DFT results

We ran DD-RSH-CAM on the point defect Pd_Zr in HZO (HfZrO4) (space group Cmmm, orthorhombic) and found that its Pd–O nearest-neighbour bond length for charge -3 is 2.23 Å, its off-center distance of the Pd dopant, charge state -3 is 0.00 Å, its Pd–O nearest-neighbour bond length for charge -4 is 2.01 Å and its off-center distance of the Pd dopant, charge state -4 is 1.24 Å.